DFT results

We ran r2SCAN+U on Cs2TiVCl6 (P-3m1) and found that its density is 3.32 g/cm³ and its energy above competing phases is 12 meV/atom. We ran r2SCAN on MnYB4 (Cmmm, no. 65) and found that its density is 5.31 g/cm³, its energy above competing phases is -54 meV/atom, its cohesive energy is 6.01 eV/atom and its states at Fermi level is 0.23 per eV per atom. We ran r2SCAN on Li2IBr (I-42d) and found that its density is 3.18 g/cm³, its energy above competing phases is 8 meV/atom and its cohesive energy is 2.99 eV/atom. When Be12C3N4 (R3, no. 146) is calculated with r2SCAN, the density is 2.57 g/cm³, the energy above competing phases is 95 meV/atom and the cohesive energy is 5.29 eV/atom. We ran r2SCAN on Mn2Fe2O5 (Cmcm) and found that its density is 5.51 g/cm³, its energy above competing phases is 58 meV/atom, its cohesive energy is 5.10 eV/atom and its states at Fermi level is 0.06 per eV per atom. When Mn2C (P-3m1, no. 164) is calculated with r2SCAN, the density is 6.49 g/cm³, the energy above competing phases is 74 meV/atom, the cohesive energy is 4.69 eV/atom and the states at Fermi level is 0.62 per eV per atom. When MnBaO2 (Ima2, no. 46) is calculated with r2SCAN, the density is 5.45 g/cm³, the energy above competing phases is 172 meV/atom and the cohesive energy is 4.99 eV/atom. Experiment gives CoSe (P63/mmc) a density of 7.65 g/cm³ (NiAs type) and a cohesive energy of 721 kJ/mol, or 3.74 eV per atom (heats of formation). When NiAs-type cobalt monoselenide (P6_3/mmc, no. 194) is calculated with r2SCAN, the density is 7.32 g/cm³, the cohesive energy is 3.85 eV/atom and the states at Fermi level is 0.505 per eV per atom. When Mn2AgF5 (Imm2, no. 44) is calculated with r2SCAN+U, the density is 4.84 g/cm³ and the energy above competing phases is 43 meV/atom. When TlZn4RbSb4 (C2, no. 5) (spin-restricted) is calculated with r2SCAN, the density is 6.43 g/cm³, the cohesive energy is 2.06 eV/atom and the states at Fermi level is 0.46 per eV per atom. When SnHgCu2Te4 (tetragonal, I-42m) is measured, the density is 6.81 g/cm³ (calculated from lattice parameters, X-ray diffraction). When SnHgCu2Te4 (I-4, no. 82) is calculated with r2SCAN, the density is 6.57 g/cm³, the energy above competing phases is 3 meV/atom, the cohesive energy is 2.76 eV/atom and the states at Fermi level is 0.034 per eV per atom. When manganese dihydrogen pyrophosphate (MnH2P2O7) (C2/c, no. 15) is calculated with r2SCAN+U, the density is 2.96 g/cm³ and the energy above competing phases is -16 meV/atom. When RuLi2Te2 (P-3m1, no. 164) is calculated with r2SCAN+rVV10, the density is 6.15 g/cm³ and the cohesive energy is 3.48 eV/atom. When HgGd2O4 (C2/m, no. 12) is calculated with r2SCAN, the density is 8.87 g/cm³, the energy above competing phases is -37 meV/atom and the cohesive energy is 5.65 eV/atom. We ran PBE on MnBi2 (I4/mcm) and found that its density is 10.70 g/cm³, its energy above competing phases is 193 meV/atom, its cohesive energy is 2.80 eV/atom and its states at Fermi level is 0.47 per eV per atom. In the lab, Cu2SiSe3 (Cc) shows a density of 5.15 g/cm³ (β, monoclinic). We ran r2SCAN+rVV10 on Cu2SiSe3 (Cc, no. 9) and found that its density is 5.32 g/cm³, its energy above competing phases is 17 meV/atom and its cohesive energy is 3.87 eV/atom.